Q: What does r²SCAN molecular dynamics give for one impact of a neutral 50 eV Ar atom on reconstructed adsorbate-free β-Si3N4(0001) (perpendicular impact on a slab at 0 K, lateral offsets of 1.78 Å from N lying 0.8 Å below the uppermost host atom and 0.46 Å from Si lying 1.9 Å below it, depth negative above that atom) (remark: one trajectory, not a mean)?
A: The projectile nearest-neighbour distance after 0.8 fs is 3.40 Å, the projectile nearest-neighbour distance after 5 fs is 2.87 Å, the projectile nearest-neighbour distance after 9.2 fs is 2.40 Å, the projectile nearest-neighbour distance after 13.5 fs is 2.08 Å, the projectile nearest-neighbour distance after 18.1 fs is 1.53 Å and the projectile nearest-neighbour distance after 20.3 fs is 1.40 Å.

Task: estimate the r²SCAN molecular dynamics result for one impact of a neutral 25 eV Kr atom on H-passivated 2×1 Si(100) surface with each dimer atom capped by a single H (incidence normal to the surface, impact site 0.1 Å from the uppermost Si atom, passing 0.58 Å from H sitting 1.4 Å above the top and 0.10 Å from Si sitting at the top, target at 0 K, depths relative to the host's topmost atom, positive down) (remark: one trajectory, not a mean).
Answer: projectile nearest-neighbour distance after 1.3 fs 3.11 Å, projectile nearest-neighbour distance after 9.8 fs 2.50 Å, projectile nearest-neighbour distance after 18.5 fs 2.04 Å, projectile nearest-neighbour distance after 26.9 fs 2.20 Å, projectile nearest-neighbour distance after 36.6 fs 2.06 Å and projectile nearest-neighbour distance after 46.7 fs 1.83 Å